We ran MACE-MPA-0 (machine-learned potential) on As₂CuPdSr₂ [P-6m2] and found that its formation energy per atom is -0.89 eV atom⁻¹.